{"compound": "GaAl3P2Sb2 (11-20)", "space_group": "R3m", "system": "10.4 Å thick layer", "method": "GGA-PBE", "electron affinity χ [eV]": 4.33}
{"compound": "Sn3GeSSe7", "space_group": "Pm", "method": "PBE+D3(BJ)", "atomic volume [A^3/atom]": 24.4}
{"compound": "Zr2Ni2In (1 0 0)", "space_group": "P4/mbm", "system": "3.6 Å thick layer", "method": "GGA-PBEsol", "γ_surf [J/m2]": 2.06}
{"compound": "Si7C", "space_group": "P-43m", "method": "GFN1-xTB (tight binding)", "compression modulus [GPa]": 106}
{"compound": "rock-salt SrO (0 0 1)", "system": "15.6 Å thick layer", "method": "HSE", "electron affinity χ [eV]": 1.13, "lab value": "SrO (Fm-3m): electron affinity 1 eV"}
{"compound": "Ti4CN", "space_group": "I-4m2", "system": "(100) surface, 4.2 Å film", "method": "vdW-DF-cx", "remark": "doubtful: it includes the strain energy of another functional's geometry", "γ_surf [J/m2]": 2.29}
{"compound": "ZrTiPt2Si2", "space_group": "Pmn2_1", "system": "Si-site Ga (Ga_Si) (next to 4 Pt, 3 Ti and 2 Zr), 1/8 substitution", "method": "GGA-PBE", "remark": "doubtful: it includes the strain energy of another functional's geometry", "substitution energy [eV]": 0.79}
{"compound": "TiSn3S7Se", "space_group": "Cm", "system": "2D sheet, 1L nanosheet", "method": "r²SCAN+D3(BJ)", "cleavage energy Ecl [J/m2]": 0.30}
{"compound": "FeCo2Ni4", "space_group": "R-3m", "system": "(11-20) surface, 4.9 Å film", "method": "GGA-PBEsol", "total magnetic moment per atom [Bohr magnetons per atom]": 1.31}
{"compound": "Zr2N2ClBr", "system": "Zr-site Bi (Bi_Zr) (site 1 of 2) in a sheet, 1/8 substitution", "method": "r²SCAN", "theoretical maximum gap around the Fermi energy [eV]": 1.944, "theoretical HOMO-LUMO gap [eV]": 0.120}
{"compound": "In2NSb", "space_group": "P-4m2", "system": "N-site As (As_N), 1/8 substitution", "method": "optB88-vdW", "remark": "doubtful: it includes the strain energy of another functional's geometry", "substitution energy [eV]": -1.22}
{"compound": "YAlO3", "system": "(11-20) film, about 8 Å thick (on the ordered crystal's own axes)", "method": "BLYP", "theoretical band-gap energy [eV]": 4.17}